DFT results

Ti3SbGa2N2 [P3m1] by rev-vdW-DF2 → density of states within about 0.2 eV of the Fermi level 0.538 states/eV per atom
SrCu3S2O2 [Amm2] by r2SCAN meta-GGA (remark: doubtful: the cell and its end members may not have kept one structure) → energy of mixing from SrCu3O4 and SrCu3S4 in the Cmmm structure 155.6 meV/atom